Calculated properties

Sb-substituted Zn₂SnO₄ (P₄₁₂₂) (3.12% Zn-site substitution, [Sb] = 7.7×10²⁰ cm⁻³), ordered neutral dopants, site CN = 4 (O neighbors), undoped-host lattice (r2SCAN), site sym. 2, w/o SOC | r²SCAN (remark: not checked against measurements; the Fermi level is uncertain) | height of the Fermi level above the conduction band bottom 0.737 eV